Simulation summary

compound & symmetry & theory & remark & formation energy [eV per atom] \\
\hline
GeRu2Si & P21, monoclinic & MS0 & doubtful: it includes the strain energy of another functional's geometry & -0.5 \\
B4NbZr2 & Immm, orthorhombic & DFT (PBEsol) & - & -0.8 \\
AsBi2S6SbSe2 & P1, triclinic & r2SCAN+D3(BJ) & doubtful: it includes the strain energy of another functional's geometry & -0.2 \\
Pt3Ti5 & P4/mmm, tetragonal & DFT (PBEsol) & - & -0.7 \\
NbSn6V2 & C222, orthorhombic & SOGGA & doubtful: it includes the strain energy of another functional's geometry & -0.1 \\
Cu2WZn & P4/mmm, tetragonal & HSE06 hybrid DFT & - & 0.2 \\
Ge2S3 & Pnma & rev-vdW-DF2 & - & -0.4 \\
BiCd2PSe6 & Cmc21, orthorhombic & DFT (PBEsol) & - & -0.2 \\
AuPdSn & F-43m, cubic & r2SCAN meta-GGA & - & -0.1 \\
HfTe & P-6m2, hexagonal & HSE06 hybrid DFT & - & -0.8 \\
Co4Cu3 & I4/mmm, tetragonal & DFT (PBEsol) & - & 0.1 \\
ScCd3AlO6 & R3m & DFT-LDA & doubtful: it includes the strain energy of another functional's geometry & -2.3 \\
O4Sn3 & P21/c, monoclinic & r2SCAN meta-GGA & doubtful: it includes the strain energy of another functional's geometry & -1.6 \\
Ba2MgZn & Imm2, orthorhombic & DFT (PBEsol) & - & -0.1 \\
Li2NaP2Y & P-3m1, trigonal & HSE06 hybrid DFT & - & -1.0 \\
AsIn5Sb2SnTe & P1, triclinic & DFT (PBEsol) & - & -0.1 \\
Pt7Rh2 & Fmmm, orthorhombic & DFT (PBEsol) & - & 0.0 \\
CsLaO6Pb2 & P4/mmm, tetragonal & DFT (PBEsol) & - & -1.7 \\
Nb2O6Pb & C2/c, monoclinic & MACE-MPA-0 (machine-learned potential) & - & -2.5 \\
B3InN3P & Amm2, orthorhombic & HSE06 hybrid DFT & doubtful: it includes the strain energy of another functional's geometry & -0.3 \\
Co3Ge4Ni & C2/m, monoclinic & SevenNet-0 (machine-learned potential) & - & -0.3 \\
Rh4NiMn5 & P3m1 & r2SCAN+rVV10 & doubtful: it includes the strain energy of another functional's geometry & 0.0 \\
Mn3S4Sc & R-3m, rhombohedral & DFT (PBEsol) & - & -0.8 \\
Pb3PdSr & I4mm, tetragonal & DFT (PBEsol) & - & -0.4 \\